## diamond (carbon), W at an interstitial site, with the pure elements as reservoirs
HSE06 results
remark: a lower state may be missing; not converged with the cell's size; a hybrid suits this metal reservoir poorly; not checked against measurements
defect formation energy with EF halfway between the VBM and CBM: 20.48 eV
most stable charge state with the Fermi level at midgap: 0.00 e
defect formation energy ΔHD,q (q = +1, EF = EV): 19.60 eV
defect formation energy ΔHD,q (q = 0, EF = EV): 20.48 eV
defect formation energy ΔHD,q (q = -1, EF = EV): 25.16 eV

## a-SiO2 with an OH site density of 4.1 sites/nm², reaction [C8H11O2Si]* + Mo(CO)6 → [C8H11O2Si]Mo(CO)5* + CO at a full inhibitor layer of trimethoxy(phenyl)silane (bound by SiPh(OMe)3 + H* → SiC8H11O2* + CH4O; 2.1 per nm²), 1.45 nm² cell, gas at 10 Pa
transition-state theory on optB88-vdW//r2SCAN+rVV10 results
remark: not checked against measurements; one patch of a glass that a learned potential made; the slab has a lower form; with estimated vibrations
log10 of the net turnover frequency in s⁻¹ at 150 °C, neglecting competing reactions: -5.2
log10 of the net turnover frequency in s⁻¹ at 250 °C, neglecting competing reactions: -4.1
log10 of the net turnover frequency in s⁻¹ at 350 °C, neglecting competing reactions: -3.4